Task: estimate the r2SCAN result for Mg2ZnO3 [P-3m1] (+1.6% uniaxial strain along [0001], other dimensions held).
Answer: lowest optical phonon at the zone centre (negative if imaginary) 133.3 cm⁻¹, mean electronic relative permittivity 3.478, long-wavelength refractive index (mean over directions) 1.865 and birefringence (extraordinary less ordinary index) -0.009

Task: estimate the GW (G₀W₀@PBE) result for rock-salt KCl [Fm-3m].
Answer: calculated smallest direct gap 7.867 eV
Measurements on it find a band gap of 8.7 eV (single crystal, direct).

Task: estimate the r2SCAN+D3(BJ) result for W3NbS4Te4 [P3m1] (-1.2% biaxial strain in the (0001) plane).
Answer: volume 21 Å³ per atom

Q: What does PBEsol give for Li6 S8 Si1 W1 [P$\bar{4}$2m, tetragonal] (remark: doubtful: it includes the strain energy of another functional's geometry)?
A: The formation energy is -0.9 eV per atom.

Task: estimate the rVV10 result for Mo3 Se8 Ti1 [P$\bar{6}$m2, hexagonal].
Answer: bulk modulus 48 GPa

Task: estimate the LDA result for Janus SnSSe [P3m1].
Answer: formation energy -0.4 eV per atom

Task: estimate the r2SCAN+rVV10 result for ordered Ge$_{0.2}$Sn$_{0.8}$C [R3m, rhombohedral].
Answer: density of states within about 0.2 eV of the Fermi level 0.338 states/eV per atom

Task: estimate the PBE+D3 result for Al5 N1 P4 [Imm2, orthorhombic] (-0.8% axial strain in the [010] direction).
Answer: volume 18 Å³ per atom

Task: estimate the LDA result for Al2 B4 N3 Sb3 [P3m1, trigonal] (remark: doubtful: it includes the strain energy of another functional's geometry).
Answer: formation energy 0.2 eV per atom

Q: What does PBEsol give for CoNi7Si3Ge [Pm] (+2.4% uniaxial strain along [001])?
A: The volume is 11 Å³ per atom.

Q: What does PBEsol give for ordered ZnS$_{0.5}$Se$_{0.25}$Te$_{0.25}$ [Pmm2, orthorhombic] (-1% (010) biaxial strain) (remark: without LO-TO splitting)?
A: The highest zone-center phonon is 305 cm⁻¹.

Task: estimate the PBE result for ordered MgTe$_{0.5}$Se$_{0.5}$ [P$\bar{6}$m2, hexagonal].
Answer: density 4.452 g/cm³, mean distance to the nearest neighbour 2.853 Å, lattice constant a 4.051 Å, lattice constant c 6.697 Å and mean distance from the Mg site to its 8 nearest neighbours 2.995 Å

Q: What does PBE give for Ge1 Pd1 Pt1 Si1 Zr2 [Pmm2, orthorhombic] (in the unit cell of Ti$_2$PdPtGeSi)?
A: The calculated band gap is 0.9 eV.

Q: What does PBEsol give for Co3 Fe2 Ni3 [Pmmm, orthorhombic]?
A: The volume is 11 Å³ per atom.

Task: estimate the WC result for N2 Nb1 V1 [P3m1, trigonal] (-1% (0001) biaxial strain).
Answer: density of states within about 0.2 eV of the Fermi level 0.366 states/eV per atom

Task: estimate the PBEsol result for rock-salt TiN [Fm-3m] (+1% uniaxial strain along [001]).
Answer: density of states at the Fermi level 0.411 states/eV per atom, mean Fermi velocity 7.276 10⁵ m/s, energy relative to the unstrained cell 1.723 meV/atom and uniaxial stress, positive in tension 5.940 GPa

Q: What does LDA give for B1 InAs (+0.8% (111) biaxial strain)?
A: The lowest optical phonon at the zone centre (negative if imaginary) is 123.2 cm⁻¹.

Task: estimate the LDA result for ordered Sn$_{0.25}$Ge$_{0.75}$ [P$\bar{4}$m2, tetragonal] (+1% axial strain in the [110] direction).
Answer: volume 25 Å³ per atom

Q: What does LDA give for SrLaAuSi3 [Amm2] (remark: doubtful)?
A: The density of states within about 0.4 eV of the Fermi level is 0.445 states/eV per atom.

Task: estimate the HSE06@PBE result for Ruddlesden-Popper Ba$_2$ZrO$_4$.
Answer: calculated smallest direct gap 5.127 eV

Task: estimate the SevenNet-l3i5 (machine-learned potential) result for Fe1 Mn1 V2 [P4/mmm, tetragonal].
Answer: shear modulus (Hill average) 41.20 GPa, Young's modulus (Hill average) 117.1 GPa, elastic constant C11 333.0 GPa, elastic constant C12 228.3 GPa, elastic constant C13 201.0 GPa and elastic constant C33 300.7 GPa

Q: What does BLYP give for cubic perovskite PbSnO$_3$?
A: The electron effective mass is 0.20 electron masses.

Q: What does Stillinger-Weber (force field) give for wurtzite CdTe (+1.5% axial strain in the [1$\bar{1}$00] direction)?
A: The energy relative to the unstrained cell is 0.966 meV/atom and the uniaxial stress, positive in tension is 0.600 GPa.

Q: What does Stillinger-Weber (force field) give for ordered Cd$_{0.6}$Hg$_{0.4}$S$_{0.6}$Se$_{0.4}$ [R3m, rhombohedral] ((0001) in-plane biaxial strain of -1.5%, no out-of-plane cell relaxation) (remark: without LO-TO splitting)?
A: The highest zone-center phonon is 377 cm⁻¹.